Within r2SCAN, Cu3Au-type MnNi3 (uniaxial strain ε = -1% along [001]) is found to have a lowest q = 0 optical phonon frequency ν_opt (minus sign if imaginary) of 214.5 cm^-1. Within r2SCAN, Na2H2S (C2/c, monoclinic) is found to have a formation energy of -0.73 eV/atom. Within r2SCAN, Ti2NbRh3 (P4/mmm) is found to have a unit-cell parameter a of 2.950 angstrom, a unit cell dimension c of 10.37 angstrom, a ρ of 9.152 g cm⁻³ and an average nearest-neighbour interatomic distance of 2.653 angstrom. Within r2SCAN+D3(BJ), Hf3ZrSe6Te2 (P2/m, monoclinic) is found to have a density of states N(E) averaged over approximately EF ± 0.4 eV of 0.144 states/eV per atom. LaPtZn (P-6m2, hexagonal) was studied in r2SCAN, where its formation energy equals -0.94 eV/atom. Within PBEsol, Ca4BiTeSBr (I-4m2, tetragonal) is found to have a VRH shear modulus G of 24.67 GPa, a Young's modulus (Voigt–Reuss–Hill average) of 61.22 GPa, a largest normal-mode wavenumber at the simulation cell's Brillouin-zone center of 219.8 cm^-1, a ΔE_mix vs. I4/mmm Ca4BiTe2Br and I4/mmm Ca4BiS2Br of 2.494 meV/atom, a νH of 0.241 and a longitudinal acoustic velocity (polycrystalline average) of 4.051 km s⁻¹. Within PBEsol, BaCaN4 (C2, monoclinic) ((001) plane strained biaxially by -1%) is found to have a mean atomic volume of 14.9 Å3/atom. Within PBEsol, Ca2ScAgO4 (P4/mmm) (remark: without LO-TO splitting) is found to have a top zone-centre optical mode of 729 cm^-1. Within PBEsol, GaAl3Sb4 (Pmm2, orthorhombic) (remark: doubtful) is found to have a static dielectric constant of 14.6. Within PBEsol+DMFT, nickel monotelluride (NiTe) (R-3m, rhombohedral) (uniaxial strain ε = -2% along [1-100]) is found to have a maximum long-time d-shell magnetic moment in the paramagnetic phase of 0.076 μ_B, a largest instantaneous d-shell magnetic moment of 1.007 μ_B and a quasiparticle mass enhancement 1/Z of 1.315. Within HSEsol, Sc3In3TiSe8 (R-3m, rhombohedral) is found to have a theoretical VBM–CBM gap of 0.00 eV. Within PET-OMAD-S (machine-learned potential), cobalt cyanamide (CoCN2) (P6_3/mmc, hexagonal) ((0001) plane strained biaxially by -3%) is found to have a strain energy Es of 9.913 meV/atom and a half-trace of the in-plane stress tensor (compression negative) of -6.398 GPa. CuIrS2 (R-3m, rhombohedral) was studied in optB88-vdW, where its mean atomic volume equals 18.8 Å3/atom. M-type lutetium orthotantalate (C2/c, monoclinic) was studied in r2SCAN, where its lowest q = 0 optical phonon frequency ν_opt (minus sign if imaginary) equals 103.0 cm^-1, its κl,avg (300 K) equals 5.606 W/(m K) and its average κL at 300 K (isotopically pure) equals 5.608 W/(m K). YScC (P2/m) (+2.4% uniaxial strain along [010]) was studied in HISS+SOC, where its theoretical VBM–CBM gap equals 0.00 eV. La2Si3 (Imm2, orthorhombic) was studied in MACE-MPA-0 (machine-learned potential), where its formation energy equals -0.66 eV/atom.